DFT results

ZrVCu [Imma], on the lattice of ZrVIr | optB88-vdW | magnetic moment: 0.2 μB per atom
NiPtCo4 [P6/mmm, #191], under 12 GPa pressure | r2SCAN | magnetic moment: 1.5 μB per atom
Fe5Ni3 [R32] | r2SCAN | magnetic moment: 2.1 μB per atom [experimental value: Fe0.625Ni0.375 (alloy): saturation moment per atom 1.914 μB (2 K, mean moment, mainly fcc)]
CuCaF6 [R-3, #148] | r2SCAN | magnetic moment: 0.1 μB per atom
Cu2TiCa [P4/mmm, #123] | MS-PBEl | magnetic moment: 0.1 μB per atom
MnCd2I5Cl [Cm, #8], ε_[100] = +3%, uniaxial | r2SCAN | magnetic moment: 0.6 μB per atom
ordered Mo0.5W0.5Co3 [Cmmm, #65] | PBEsol+SOC | magnetic moment: 0.4 μB per atom
RuLaBa2O6 [R-3, #148], ε_biax = +1.5% in the (0001) plane | r2SCAN (remark: not the ground state) | magnetic moment: 0.3 μB per atom